DFT results

Compound, System, Theory, Ca–H distance [Å]
gaseous CaH⁻, "singlet, anion of: calcium monohydride", ωB97X-D3(BJ), 2.106